{"formula": "InGaZnO4 in the amorphous state", "case": "O atom (bonded to 1 Ga and 2 Zn; 2.11 Å from the defect) at interstitial H (charge +1; as a hydroxyl; nearest metals Zn at 2.5 Å, Zn at 2.5 Å, In at 2.6 Å, Zn at 2.7 Å and Ga at 3.1 Å)", "xc": "r²SCAN", "remark": "not checked against measurements; a learned potential made the glass; includes a lasting rearrangement of the glass; without the cell's charged background, about 0.2 eV higher per unit of positive charge; with the core hole its sign may differ", "initial-state O 1s binding-energy shift (relative to its element's mean in the defect-free film) [eV]": -0.16, "initial-state O 1s binding-energy shift (relative to the same atom without the defect) [eV]": 0.02}
{"formula": "In-Zn-O in the amorphous phase (In:Zn at. ratio 1:1)", "case": "O atom (bonded to 4 Zn; 3.07 Å from the defect) at an O vacancy holding one H (charge +1; as H on metal; the missing O was bonded to 3 In and 1 Zn; nearest metals Zn at 2.0 Å, In at 2.2 Å, In at 2.2 Å, In at 2.7 Å and Zn at 3.3 Å)", "xc": "r²SCAN", "remark": "not checked against measurements; a learned potential made the glass; without the cell's charged background, about 0.2 eV higher per unit of positive charge; with the core hole its sign may differ", "initial-state O 1s binding-energy shift (relative to its element's mean in the defect-free film) [eV]": -0.17, "initial-state O 1s binding-energy shift (relative to the same atom without the defect) [eV]": 0.07}
{"formula": "amorphous phase of In-Ga-Zn-O with 2:2:1 cation stoichiometry", "case": "O atom (bonded to 2 Ga and 1 Zn; 2.82 Å from the defect) at interstitial H (charge +1; as a hydroxyl; nearest metals Zn at 2.4 Å, Zn at 2.6 Å, In at 2.7 Å, In at 2.7 Å and In at 2.8 Å)", "xc": "r²SCAN", "remark": "not checked against measurements; a learned potential made the glass; without the cell's charged background, about 0.2 eV higher per unit of positive charge; with the core hole its sign may differ", "initial-state O 1s binding-energy shift (relative to its element's mean in the defect-free film) [eV]": 0.69, "initial-state O 1s binding-energy shift (relative to the same atom without the defect) [eV]": 0.12}
{"formula": "amorphous In-Ga-Zn oxide (In:Ga:Zn = 4:1:1)", "case": "O atom (bonded to 2 In and 1 Ga; 3.83 Å from the defect) at interstitial H (charge -1; as H on metal; nearest metals In at 1.9 Å, In at 2.0 Å, Ga at 2.8 Å, In at 3.0 Å and In at 3.1 Å)", "xc": "r²SCAN", "remark": "not checked against measurements; a learned potential made the glass; usually not the lowest form at this charge; without the cell's charged background, about 0.2 eV higher per unit of positive charge; with the core hole its sign may differ", "initial-state O 1s binding-energy shift (relative to its element's mean in the defect-free film) [eV]": -0.35, "initial-state O 1s binding-energy shift (relative to the same atom without the defect) [eV]": -0.10}
{"formula": "amorphous phase of In-Ga-Zn-O with 1:3:2 cation stoichiometry", "case": "O atom (of a hydroxyl; neighbours Zn at 2.02 Å (which has 4 O), Ga at 2.14 Å (6 O), In at 2.28 Å (5 O); H at 0.972 Å; 0.97 Å from the defect) at interstitial H (charge +1; as a hydroxyl; nearest metals Zn at 2.4 Å, Zn at 2.5 Å, Ga at 2.6 Å, Zn at 2.7 Å and In at 2.7 Å)", "xc": "r²SCAN", "remark": "not checked against measurements; a learned potential made the glass; without the cell's charged background, about 0.2 eV higher per unit of positive charge; with the core hole its sign may differ", "initial-state O 1s binding-energy shift (relative to its element's mean in the defect-free film) [eV]": 0.89, "initial-state O 1s binding-energy shift (relative to the same atom without the defect) [eV]": 1.42}
{"formula": "amorphous In-Ga-Zn oxide (In:Ga:Zn = 1:2:1)", "case": "O atom (bonded to 1 In, 1 Ga and 1 Zn; 2.80 Å from the defect) at an O vacancy holding one H (charge +1; as H on metal; the missing O was bonded to 1 In, 2 Ga and 1 Zn; nearest metals Ga at 1.8 Å, Ga at 2.1 Å, In at 2.2 Å, Zn at 2.4 Å and Zn at 3.6 Å)", "xc": "r²SCAN", "remark": "not checked against measurements; a learned potential made the glass; without the cell's charged background, about 0.2 eV higher per unit of positive charge; with the core hole its sign may differ", "initial-state O 1s binding-energy shift (relative to its element's mean in the defect-free film) [eV]": 0.00, "initial-state O 1s binding-energy shift (relative to the same atom without the defect) [eV]": 0.05}
{"formula": "In-Zn-O in the amorphous phase (In:Zn at. ratio 1:3)", "case": "O atom (bonded to 2 In and 2 Zn; 2.57 Å from the defect) at interstitial H (charge -1; as H on metal; nearest metals In at 2.0 Å, In at 2.1 Å, Zn at 2.4 Å, Zn at 2.6 Å and Zn at 2.7 Å)", "xc": "r²SCAN", "remark": "not checked against measurements; a learned potential made the glass; usually not the lowest form at this charge; without the cell's charged background, about 0.2 eV higher per unit of positive charge; with the core hole its sign may differ", "initial-state O 1s binding-energy shift (relative to its element's mean in the defect-free film) [eV]": 0.04, "initial-state O 1s binding-energy shift (relative to the same atom without the defect) [eV]": -0.12}
{"formula": "amorphous phase of In-Ga-Zn-O with 1:1:4 cation stoichiometry", "case": "O atom (bonded to 2 Ga and 1 Zn; 2.77 Å from the defect) at an O vacancy (charge +2; the missing O was bonded to 1 Ga and 3 Zn; nearest metals Zn at 2.2 Å, Zn at 2.4 Å, Ga at 2.4 Å, Zn at 2.6 Å and Ga at 3.1 Å)", "xc": "r²SCAN", "remark": "not checked against measurements; a learned potential made the glass; without the cell's charged background, about 0.2 eV higher per unit of positive charge; with the core hole its sign may differ", "initial-state O 1s binding-energy shift (relative to its element's mean in the defect-free film) [eV]": 0.09, "initial-state O 1s binding-energy shift (relative to the same atom without the defect) [eV]": 0.07}
{"formula": "amorphous phase of In-Ga-Zn-O with 2:1:2 cation stoichiometry", "case": "O atom (bonded to 1 In, 1 Ga and 1 Zn; 3.85 Å from the defect) at interstitial H (charge -1; as a hydroxyl; nearest metals Ga at 2.3 Å, In at 2.4 Å, Zn at 2.7 Å, In at 2.7 Å and Zn at 2.8 Å)", "xc": "r²SCAN", "remark": "not checked against measurements; a learned potential made the glass; it may ionize in a larger cell; metals trap two of the electrons, and in HSE06 such forms are almost never as stable as charge +1; without the cell's charged background, about 0.2 eV higher per unit of positive charge; with the core hole its sign may differ", "initial-state O 1s binding-energy shift (relative to its element's mean in the defect-free film) [eV]": -0.15, "initial-state O 1s binding-energy shift (relative to the same atom without the defect) [eV]": 0.19}
{"formula": "amorphous phase of In-Ga-Zn-O with 10:1:1 cation stoichiometry", "case": "O atom (bonded to 2 In and 1 Ga; 3.06 Å from the defect) at interstitial H (charge -1; as a hydroxyl; nearest metals In at 2.6 Å, Ga at 2.7 Å, In at 2.7 Å, In at 2.7 Å and In at 2.8 Å)", "xc": "r²SCAN", "remark": "not checked against measurements; a learned potential made the glass; it may ionize in a larger cell; metals trap two of the electrons, and in HSE06 such forms are almost never as stable as charge +1; without the cell's charged background, about 0.2 eV higher per unit of positive charge; with the core hole its sign may differ", "initial-state O 1s binding-energy shift (relative to its element's mean in the defect-free film) [eV]": 0.12, "initial-state O 1s binding-energy shift (relative to the same atom without the defect) [eV]": 0.27}
{"formula": "In-Ga-O in the amorphous phase (In:Ga at. ratio 1:2)", "case": "O atom (bonded to 1 In and 2 Ga; 2.81 Å from the defect) at interstitial H (charge -1; as a hydroxyl; nearest metals Ga at 2.4 Å, In at 2.5 Å, In at 2.8 Å, Ga at 2.9 Å and Ga at 3.0 Å)", "xc": "r²SCAN", "remark": "not checked against measurements; a learned potential made the glass; it may ionize in a larger cell; metals trap two of the electrons, and in HSE06 such forms are almost never as stable as charge +1; without the cell's charged background, about 0.2 eV higher per unit of positive charge; with the core hole its sign may differ", "initial-state O 1s binding-energy shift (relative to its element's mean in the defect-free film) [eV]": 0.44, "initial-state O 1s binding-energy shift (relative to the same atom without the defect) [eV]": 0.06}
{"formula": "amorphous Ga2O3", "case": "O atom (bonded to 3 Ga; 2.72 Å from the defect) at interstitial H (charge -1; as H on metal; nearest metals Ga at 1.5 Å, Ga at 3.0 Å, Ga at 3.1 Å, Ga at 3.1 Å and Ga at 3.2 Å)", "xc": "r²SCAN", "remark": "not checked against measurements; a learned potential made the glass; usually not the lowest form at this charge; without the cell's charged background, about 0.2 eV higher per unit of positive charge; with the core hole its sign may differ", "initial-state O 1s binding-energy shift (relative to its element's mean in the defect-free film) [eV]": -0.51, "initial-state O 1s binding-energy shift (relative to the same atom without the defect) [eV]": -0.39}
{"formula": "In-Ga-O in the amorphous phase (In:Ga at. ratio 3:1)", "case": "O atom (bonded to 1 In and 2 Ga; 3.94 Å from the defect) at interstitial H (charge +1; as a hydroxyl; nearest metals In at 2.7 Å, In at 2.8 Å, In at 2.8 Å, In at 3.0 Å and In at 3.0 Å)", "xc": "r²SCAN", "remark": "not checked against measurements; a learned potential made the glass; includes a lasting rearrangement of the glass; without the cell's charged background, about 0.2 eV higher per unit of positive charge; with the core hole its sign may differ", "initial-state O 1s binding-energy shift (relative to its element's mean in the defect-free film) [eV]": -0.38, "initial-state O 1s binding-energy shift (relative to the same atom without the defect) [eV]": -0.25}
{"formula": "amorphous phase of In-Ga-Zn-O with 1:1:2 cation stoichiometry", "case": "O atom (bonded to 1 In, 1 Ga and 2 Zn; 3.86 Å from the defect) at an O vacancy holding two H (charge +2; as one H on metal and a hydroxyl; the missing O was bonded to 1 In and 3 Zn; nearest metals Zn at 2.0 Å, Zn at 2.0 Å, In at 2.1 Å, Zn at 2.4 Å and Zn at 3.6 Å)", "xc": "r²SCAN", "remark": "not checked against measurements; a learned potential made the glass; without the cell's charged background, about 0.2 eV higher per unit of positive charge; with the core hole its sign may differ", "initial-state O 1s binding-energy shift (relative to its element's mean in the defect-free film) [eV]": -0.03, "initial-state O 1s binding-energy shift (relative to the same atom without the defect) [eV]": 0.09}
{"formula": "amorphous phase of In-Ga-Zn-O with 5:1:3 cation stoichiometry", "case": "O atom (bonded to 3 In and 1 Zn; 2.75 Å from the defect) at an O vacancy holding one H (charge -1; as H on metal; the missing O was bonded to 3 In and 1 Zn; nearest metals In at 1.7 Å, Zn at 2.1 Å, In at 2.5 Å, In at 2.6 Å and In at 3.4 Å)", "xc": "r²SCAN", "remark": "not checked against measurements; a learned potential made the glass; it may ionize in a larger cell; metals trap two of the electrons, and in HSE06 such forms are almost never as stable as charge +1; without the cell's charged background, about 0.2 eV higher per unit of positive charge; with the core hole its sign may differ", "initial-state O 1s binding-energy shift (relative to its element's mean in the defect-free film) [eV]": -0.17, "initial-state O 1s binding-energy shift (relative to the same atom without the defect) [eV]": -0.22}
{"formula": "amorphous phase of In-Ga-Zn-O with 3:1:1 cation stoichiometry", "case": "O atom (neighbours In at 2.14 Å (which has 6 O), In at 2.19 Å (6 O), In at 2.21 Å (6 O), In at 2.35 Å (5 O); 3.03 Å from the defect) at interstitial H (charge -1; as H on metal; nearest metals In at 1.7 Å, In at 2.1 Å, In at 3.1 Å, In at 3.5 Å and Ga at 4.0 Å)", "xc": "r²SCAN", "remark": "not checked against measurements; a learned potential made the glass; usually not the lowest form at this charge; includes a lasting rearrangement of the glass; without the cell's charged background, about 0.2 eV higher per unit of positive charge; with the core hole its sign may differ", "initial-state O 1s binding-energy shift (relative to its element's mean in the defect-free film) [eV]": -0.49, "initial-state O 1s binding-energy shift (relative to the same atom without the defect) [eV]": -0.23}